Computed values

Q: What does r²SCAN+D3(BJ) give for a neutral Se-site vacancy (V_Se) (site 2 of 3) in ordered PtS0.4Se0.6Te (P3m1, no. 156) (periodic cell with 60 atoms)?
A: The mean outward shift of the defect site's first shell of neighbours is 0.064 Å and the largest shift of a host atom is 0.137 Å.

Task: estimate the SevenNet-0+D3(BJ) (machine-learned potential) result for Sb substituting for S (site 5 of 5) in Mg3Zn5S5Te3 (P3m1) (1 in 15).
Answer: substitution energy 2.00 eV

Task: estimate the DFT-PBEsol result for a (0001) film of AuPt2 (slab thickness ca. 14 Å, Miller indices {111} referred to the underlying cubic lattice).
Answer: density of states within about 0.2 eV of the Fermi level 1.117 states/eV per atom

Q: What does DFT (r2SCAN) give for the trirutile-type F6GeLi2 (100) surface (9.2 Å thick film)?
A: The ionization energy is 8.30 eV.

Task: estimate the PBEsol+DMFT result for As substituting for Ru in B2 RuAl (Pm-3m) (12.5% As).
Answer: largest lasting moment of a d shell in the paramagnet 0.065 μB and largest instantaneous moment of a d shell 1.405 μB

Q: What does DFT-PBEsol give for Rh substituting for Li (Rh_Li) in ferroelectric LiNbO3 (R3c, no. 161) (1 in every 14 substituted)?
A: The calculated gap between filled and empty levels is 0.707 eV.

Task: estimate the PET-OMat-S (machine-learned potential) result for Ta2WO6 (C2/m) (remark: doubtful).
Answer: volume 12.3 Å³/atom

Task: estimate the DFT (LDA) result for NaSSeY (R3m, no. 160).
Answer: calculated widest gap near the Fermi level 1.889 eV and calculated gap between filled and empty levels 1.889 eV

Task: estimate the r²SCAN+SOC result for Mg substituting for Ti (Mg_Ti) (site 2 of 2) in D024 Pd3Ti (1 in every 12 substituted).
Answer: density of states within about 0.4 eV of the Fermi level 0.245 states/eV per atom

Q: What does HISS give for B2C2Sm (P4/mbm, no. 127)?
A: The density of states within about 0.2 eV of the Fermi level is 0.389 states/eV per atom, the spin polarisation near the Fermi level is 83.47 % and the largest spin moment on one atom is 5.423 μB.

Q: What does DFT (r2SCAN) give for a (11-20) film of Pd2SbY (film thickness ~11 Å, plane indexed on the ordered lattice, Ag replacing the outermost Pd atoms)?
A: The work function is 4.32 eV.

Q: What does DFT-PBEsol give for a neutral interstitial O atom (O_i) in Br5P (Pbcm, no. 57) (48-atom supercell, Br-rich conditions)?
A: The defect formation energy is 0.97 eV.

Q: What does optPBE-vdW give for the Au2Cu (010) surface (Pnma, no. 62) (8.0 Å thick film) (remark: doubtful: it includes the strain energy of another functional's geometry)?
A: The surface energy is 1.08 J/m2.

Q: What does HSE12 give for the (110) surface of Sc3MoN4 (P2/c) (7.9 Å film) (remark: doubtful: it includes the strain energy of another functional's geometry)?
A: The surface energy is 2.09 J/m2.

Q: What does DFT (r2SCAN) give for a neutral Mg-site vacancy (V_Mg) in As3CsMg2Zn2 (P-4m2, no. 115) (periodic cell with 32 atoms)?
A: The calculated widest gap near the Fermi level is 1.302 eV and the calculated gap between filled and empty levels is 0.000 eV.

Q: What does DFT-PBEsol give for a neutral La-site vacancy (V_La) in double perovskite La2LiO6Sb (periodic cell with 40 atoms)?
A: The net spin moment of the cell is 3 μB and the largest spin moment on one atom is 0.387 μB.